DFT results

SiC (Imm2), substitutional aluminum on the silicon site (Al_Si), -3% (110) epitaxial strain, dopant fraction 1/16
functional: GGA-PBE
remark: doubtful: it includes the strain energy of another functional's geometry
substitution energy: 1.8 eV

Na4SeSO8 (F222), substitutional fluorine on the oxygen site (F_O) (4-fold site), 1 out of 16
functional: GGA-PBEsol
substitution energy: -0.3 eV

In2TeP (R-3m), substitutional selenium on the phosphorus site (Se_P), 1 out of 7
functional: DFT-LDA
remark: doubtful: it includes the strain energy of another functional's geometry
substitution energy: -0.8 eV

HgP4 (mercury phosphide) (P21/c), substitutional sulfur on the phosphorus site (S_P) (next to 2 P), 1 out of 24
functional: r²SCAN
substitution energy: 0.7 eV

B3Al2P5 (Cm), substitutional zinc on the aluminum site (Zn_Al) (site 1 of 2), 1 out of 6
functional: vdW-DF
remark: doubtful: it includes the strain energy of another functional's geometry
substitution energy: 1.2 eV

HfTi7N4 (hafnium titanium nitride) (Amm2), substitutional phosphorus on the nitrogen site (P_N) (site 1 of 3), 1 out of 8
functional: PET-OMat-S (machine-learned potential)
substitution energy: 2.5 eV

InMo6Se8 Chevrel phase, substitutional boron on the selenium site (B_Se) (3-fold site), 1 out of 16
functional: GGA-PBEsol
substitution energy: 2.9 eV

BaSrZrTiO6 (P42/m), V substituting for Zr, 1 in 4
functional: r²SCAN
substitution energy: 3.1 eV

CsCl-type CoSi (Pm-3m), substitutional iridium on the cobalt site (Ir_Co), 1 out of 16
functional: MACE-MPA-0 (machine-learned potential)
substitution energy: 0.6 eV

GeSi4C (P3m1), substitutional antimony on the germanium site (Sb_Ge), 1 out of 4
functional: GGA-PBEsol
substitution energy: 0.6 eV

intermetallic RuCuAl3 (I4mm), substitutional lead on the aluminum site (Pb_Al) (next to 2 Al, 4 Cu and 4 Ru), 1 out of 15
functional: GGA-PBEsol
remark: doubtful: it includes the strain energy of another functional's geometry
substitution energy: 2.6 eV

SiGe (P1), P substituting for Ge (site 6 of 6), 1 in 24
functional: GGA-PBE
remark: doubtful
substitution energy: 0.2 eV

WGe2 (tungsten germanide) (I4/mmm), substitutional bismuth on the germanium site (Bi_Ge), 1 out of 18
functional: MACE-MPA-0 (machine-learned potential)
substitution energy: 2.5 eV

CaKCO3F (P-6m2), substitutional barium on the potassium site (Ba_K), 1 out of 4
functional: MACE-MPA-0 (machine-learned potential)
substitution energy: -2.1 eV

Ti2CrN3 (titanium chromium nitride) (P-3m1), substitutional niobium on the chromium site (Nb_Cr), 1 out of 4
functional: r²SCAN
remark: doubtful: it includes the strain energy of another functional's geometry
substitution energy: -0.9 eV

LiTiO2 (P4/mmm), F substituting for O (next to 4 Li and 2 Ti), 1 in 16
functional: GGA-PBE
substitution energy: 0.4 eV

NbC (niobium carbide) (I4/mmm), substitutional boron on the carbon site (B_C), +1.6% (001) epitaxial strain, dopant fraction 1/16
functional: vdW-DF-C09
remark: doubtful: it includes the strain energy of another functional's geometry
substitution energy: 0.1 eV

marcasite-type RuTe2 (Pnnm), Fe substituting for Ru, 1 in 8
functional: PET-OMat-S (machine-learned potential)
substitution energy: 0.5 eV

Sn2WMoS8 (tin tungsten molybdenum sulfide) (Pmm2), substitutional gallium on the tin site (Ga_Sn) (site 1 of 2), 1 out of 4
functional: optB88-vdW
remark: doubtful: it includes the strain energy of another functional's geometry
substitution energy: -0.3 eV

Ti2Ni2AlSb (R3m), Zr substituting for Ti (site 1 of 2), 1 in 8
functional: PET-MAD-S 1.6 (machine-learned potential)
substitution energy: -0.2 eV

intermetallic GaAl (R-3m), substitutional lead on the gallium site (Pb_Ga), 1 out of 25
functional: PBE+D3
remark: doubtful: it includes the strain energy of another functional's geometry
substitution energy: 1.0 eV

TaNbN2 (tantalum niobium nitride) (P-6m2), substitutional oxygen on the nitrogen site (O_N), 1 out of 24
functional: r²SCAN
substitution energy: -0.8 eV

SrInAl2As (P3m1), P substituting for As, 1 in 6
functional: GGA-PBEsol
substitution energy: 0.0 eV

Sb2SeSTe (P2/m), substitutional germanium on the antimony site (Ge_Sb) (next to 2 S, 1 Se and 3 Te), 1 out of 16
functional: vdW-DF-cx
remark: doubtful: it includes the strain energy of another functional's geometry
substitution energy: 0.1 eV

Sc3In2N5 (C2/m), Cd substituting for In, 1 in 6
functional: r²SCAN
substitution energy: 1.8 eV

Sn4S7Se (Pm), substitutional bismuth on the tin site (Bi_Sn) (site 4 of 4), 1 out of 8
functional: r2SCAN+D3(BJ)
substitution energy: 1.4 eV

CaSb2 (P21/m), Ga substituting for Sb (6-fold site), 1 in 16
functional: optB86b-vdW
remark: doubtful: it includes the strain energy of another functional's geometry
substitution energy: 0.4 eV

cubic perovskite SnBaO3, substitutional rubidium on the barium site (Rb_Ba), 1 out of 7
functional: PET-OMAD-S (machine-learned potential)
substitution energy: 3.7 eV

Hf2SSeTe2 (P3m1), substitutional niobium on the hafnium site (Nb_Hf) (site 2 of 4), 1 out of 12
functional: PBE+D3(BJ)
substitution energy: 1.3 eV

zinc-blende GaAs, substitutional tellurium on the arsenic site (Te_As), 1 out of 16
functional: PBE+D3
remark: doubtful: it includes the strain energy of another functional's geometry
substitution energy: 0.8 eV

tetragonal WO3 (P4/ncc), substitutional molybdenum on the tungsten site (Mo_W), 1 out of 8
functional: GGA-PBEsol
remark: doubtful: the cells may differ in a second way, such as a distortion that only some of them made, so their differences needn't come from the stated change
substitution energy: 0.7 eV

NbZrN2 (niobium zirconium nitride) (P-6m2), substitutional carbon on the nitrogen site (C_N), 1 out of 18
functional: GGA-PBEsol
substitution energy: 1.7 eV